Simulation summary

P(S) (site 4 of 4) in MnSb2S4 in P-1, No. 2 (1 in 16) was studied in PBEsol+DMFT (remark: not the ground state), where its largest lasting moment of a d shell in the paramagnet equals 4.756 μB and its largest instantaneous moment of a d shell equals 4.782 μB. Within PBEsol+DMFT, the (001) facet of Cu5CoTi6 in C2/m, No. 12 (6.3 Å film) is found to have a largest lasting moment of a d shell in the paramagnet of 0.568 μB, a largest instantaneous moment of a d shell of 1.772 μB and a mass enhancement of the quasiparticles of 1.417.